Calculated properties

compound & space group & case & functional & result \\
\hline
Ba16GeO17 & P21/m & gap: HSE06, wavelength: 589, thickness: 500 & an independent-particle absorption spectrum (r2SCAN+rVV10, shifted to HSE06's gap) & theoretical absorption onset offset E$_{onset}$ − E$_{g}$ 0.00 eV; n at 589 nm 2.04; 589 nm birefringence 0.095 \\
BaLaNb$_{2}$O$_{3}$N$_{3}$ & Pmc2$_{1}$, no. 26 & (0 1 0) slab & r²SCAN & γ$_{surf}$ 1.31 J/m2 \\
Na$_{2}$Ga$_{2}$SiP$_{4}$ & P$\bar{4}$2$_{1}$m, no. 113 & - & r²SCAN & E$_{f}$ -0.43 eV atom⁻¹ \\
Be2GeS4 & I-4 & - & time-dependent r2SCAN & position of the main maximum of −Im(1/ε) in TD-DFT 20.7 eV \\
TlPb & P63/mmc & - & r²SCAN & bulk elastic modulus 38 GPa \\
Li$_{4}$ZnGa$_{2}$ & R$\bar{3}$m, no. 166 & - & r²SCAN & shear modulus 36.6 GPa; elastic modulus (E) 85.6 GPa \\
cubic Laves phase YCo$_{2}$ & - & - & r2SCAN, Reuss's bound at 300 K & Reuss bulk modulus K$_{R}$ at 300 K (r2SCAN) 107.3 GPa \\
HfTi3B4C2 & R3m & (10-17) surface & r²SCAN & γ$_{surf}$ 2.83 J/m2 \\
CoCuSi4 & R-3m & - & r²SCAN & magnetization M 0.00 μB per atom \\
TlAgZn$_{2}$As$_{2}$Se$_{4}$S$_{2}$ & I222, no. 23 & - & r²SCAN & average volume per atom 25.0 Å³/atom \\
Hf$_{3}$Ta$_{4}$Mo$_{4}$Re & R3m, no. 160 & - & r²SCAN & average volume per atom 18.2 Å³/atom \\
LiZn$_{2}$AlS$_{4}$ & I$\bar{4}$, no. 82 & temperature: 600, bands: hse06, doping: 21 & Boltzmann transport at a constant relaxation time (r2SCAN's bands fitted to HSE06's, with spin-orbit coupling) & maximum p-type power factor at 600 K (τ = 10 fs) 58.7 μW/(cm K²); peak thermoelectric power factor (PF) for holes along the most favourable axis at 600 K with a constant relaxation time of 10 fs 59.4 μW/(cm K²); thermoelectric power factor (PF) anisotropy ratio, best/worst axis, with hole doping optimised for the best axis (T = 600 K) 1.0 \\
In$_{8}$As$_{2}$Se$_{9}$ & P3, no. 143 & - & r2SCAN+rVV10 & E$_{f}$ -0.56 eV atom⁻¹ \\
Sc$_{4}$Nb$_{5}$C$_{4}$N$_{5}$ & P6$_{3}$mc, no. 186 & - & r²SCAN & bulk elastic modulus 264 GPa \\
Ta$_{2}$NiAl$_{3}$ & R$\bar{3}$m, no. 166 & - & r²SCAN & E$_{f}$ -0.52 eV atom⁻¹ \\
Al$_{3}$Ti$_{4}$Ta$_{2}$NbO$_{20}$ & Cm, no. 8 & - & r²SCAN & theoretical minimum direct band gap 2.53 eV \\
MgNbTe$_{2}$Cl & P3m1, no. 156 & - & HSE06+D3 & theoretical minimum direct band gap 1.56 eV; volumetric mass density 5.95 g/cm^3; E$_{compound}$ − E$_{competing}$ phases 125 meV atom⁻¹ \\
Ti5Ge2N8 & Cmmm & - & r²SCAN & volumetric mass density 5.56 g/cm^3; E$_{compound}$ − E$_{competing}$ phases 224 meV atom⁻¹; cohesive energy 5.78 eV atom⁻¹; Fermi-level density of states 0.20 per eV per atom \\
BaCdS$_{2}$ & Pbca, no. 61 & temperature: 300 & Boltzmann equation in PET-MAD, on a structure that the potential relaxed and DFT didn't & orientationally averaged κ$_{ph}$ at T = 300 K from the BTE with MLIP force constants 1.64 W/(m·K); mean lattice contribution to the thermal conductivity at 300 K with all elements monoisotopic (Boltzmann equation, machine-learnt potential) 1.65 W/(m·K); mean relative phonon linewidth at 300 K (BTE, machine-learning potential) 3.19 %; MLIP-BTE fraction of phonon thermal conductivity arising from intermode tunneling at 300 K 23.99 %; four-phonon scattering fraction for heat-carrying phonons at 300 K (BTE, MLIP) 6.1 %; thermal-conductivity-weighted median phonon mean free path at 300 K from the BTE with a machine-learning interatomic potential 24.7 nm \\
LiGaTi$_{2}$O$_{6}$ & Cm, no. 8 & - & DD-r2SCANH with spin-orbit coupling & theoretical band gap 5.15 eV \\
Mg$_{2}$AsI$_{6}$Br & C2/m, no. 12 & - & HSE06 & magnetization M 0.00 μB per atom \\
LiGe$_{2}$SbTe$_{4}$ & R3m, no. 160 & - & r2SCAN+rVV10 & shear modulus 21 GPa; elastic modulus (E) 53 GPa \\
chalcopyrite CuGaTe$_{2}$ & I$\bar{4}$2d, no. 122 & temperature: 300, carriers: holes, doping: 19 & r²SCAN & relative contribution of polar optical phonons to hole scattering in the pure crystal at 300 K 86 %; polar optical phonon scattering rate of holes in the pure crystal at 300 K 14.2 per ps; hole deformation potential Ξ$_{h}$ 2.5 eV; electronic dielectric constant supplied to AMSET 11.5 \\
CuBe2CrO4 & P-3m1 & - & r2SCAN+U & volumetric mass density 4.70 g/cm^3; E$_{compound}$ − E$_{competing}$ phases 41 meV atom⁻¹ \\